DFT results

Experiment gives undoped BiSeI (Pnma) an optical gap of 1.28 eV (optical absorption). Calculations on a neutral Se interstitial in BiSeI (Pnma) (24-atom cell) with r2SCAN+rVV10 yield a theoretical maximum gap around the Fermi energy of 1.234 eV and a theoretical HOMO-LUMO energy gap ΔEHL of 1.234 eV.